DFT results

r2SCAN+rVV10 with the RPA's correction run on calcium chromate [No. 141], neutral O monovacancy (V_O) finished: RPA-corrected vacancy formation energy of the most electronegative element = 3.74 eV
r2SCAN with the RPA's correction run on indium monosulfide [No. 139], neutral S monovacancy (V_S) finished: RPA-corrected vacancy formation energy of the most electronegative element = 2.38 eV
r2SCAN with the RPA's correction run on B2 AgSc, neutral Ag monovacancy (V_Ag) finished: RPA-corrected vacancy formation energy of the most electronegative element = 1.51 eV
r2SCAN+rVV10 with the RPA's correction run on rhombohedral aluminum carbide [No. 166], neutral C monovacancy (V_C) finished: RPA-corrected vacancy formation energy of the most electronegative element = 3.41 eV